DFT results

r2SCAN meta-GGA predicts that RhCu2Zn5 (I4/mmm) has a first-neighbor distance r(Cu–Zn) of 2.53 Å, a first-neighbor distance r(Rh–Zn) of 2.66 Å and a distance between nearest zinc atoms of 2.66 Å.
r²SCAN+rVV10 predicts that Au2IBr (P2/c) has a first-neighbor distance r(Au–Br) of 2.47 Å and a first-neighbor distance r(Au–I) of 2.57 Å.
r²SCAN+rVV10 predicts that C$_{15}$H$_{22}$AlNO (P$\bar{1}$) has a first-neighbor distance r(H–C) of 1.08 Å, a distance between nearest carbon atoms of 1.22 Å, a first-neighbor distance r(N–C) of 1.34 Å, a first-neighbor distance r(C–O) of 1.47 Å and a first-neighbor distance r(Al–O) of 1.89 Å.
r²SCAN+rVV10 gives HgIn$_2$ICl (C2/m) a first-neighbor distance r(In–Cl) of 2.90 Å, a first-neighbor distance r(Hg–In) of 3.13 Å and a first-neighbor distance r(In–I) of 3.25 Å.
r2SCAN meta-GGA predicts that LiBa2Cu3Sb4 (P-4m2) has a first-neighbor distance r(Cu–Sb) of 2.65 Å, a first-neighbor distance r(Li–Sb) of 2.76 Å and a first-neighbor distance r(Li–Ba) of 3.52 Å.
r2SCAN meta-GGA predicts that Pd$_3$Au$_2$In$_2$ (R$\bar{3}$m) has a first-neighbor distance r(Pd–In) of 2.65 Å and a first-neighbor distance r(Pd–Au) of 2.78 Å.
r2SCAN meta-GGA predicts that LaZnGe (P6$_3$/mmc) has a first-neighbor distance r(Zn–Ge) of 2.53 Å, a first-neighbor distance r(La–Zn) of 3.12 Å and a first-neighbor distance r(La–Ge) of 3.20 Å.
r²SCAN+rVV10 gives CaLa$_4$P$_5$ (Immm) a first-neighbor distance r(La–P) of 2.96 Å and a first-neighbor distance r(Ca–P) of 3.00 Å.
r2SCAN meta-GGA predicts that Zr$_6$Ga$_2$B (P$\bar{6}$2m) has a first-neighbor distance r(Zr–B) of 2.51 Å and a first-neighbor distance r(Zr–Ga) of 2.90 Å.
r²SCAN+rVV10 gives C$_{14}$H$_{16}$N$_2$O$_6$Zn (P2$_1$/c) a first-neighbor distance r(H–O) of 0.98 Å, a first-neighbor distance r(H–C) of 1.08 Å, a first-neighbor distance r(C–O) of 1.26 Å, a first-neighbor distance r(N–C) of 1.33 Å, a distance between nearest carbon atoms of 1.38 Å and a first-neighbor distance r(Zn–O) of 2.10 Å.
r2SCAN meta-GGA gives LaMgPt (P2$_1$/m) a first-neighbor distance r(Mg–Pt) of 2.76 Å and a first-neighbor distance r(La–Pt) of 3.04 Å.
r2SCAN meta-GGA predicts that Fr3ZnH5 (I4/mcm) has a first-neighbor distance r(Zn–H) of 1.66 Å and a first-neighbor distance r(Fr–H) of 3.10 Å.
r2SCAN meta-GGA gives ScPd$_6$Te (P4/mmm) a distance between nearest palladium atoms of 2.81 Å, a first-neighbor distance r(Sc–Pd) of 2.81 Å and a first-neighbor distance r(Pd–Te) of 2.83 Å.
r2SCAN meta-GGA gives CaAu$_{11}$Ge (C2/m) a first-neighbor distance r(Au–Ge) of 2.55 Å, a distance between nearest gold atoms of 2.74 Å and a first-neighbor distance r(Ca–Au) of 3.36 Å.
r2SCAN meta-GGA gives RbSeO2F (P21/m) a first-neighbor distance r(Se–O) of 1.64 Å, a first-neighbor distance r(Se–F) of 1.89 Å and a first-neighbor distance r(Rb–O) of 2.94 Å.
r²SCAN+rVV10 gives RbTlPuSe$_3$ (P2$_1$/m) a first-neighbor distance r(Pu–Se) of 2.71 Å, a first-neighbor distance r(Tl–Se) of 3.03 Å and a first-neighbor distance r(Rb–Se) of 3.34 Å.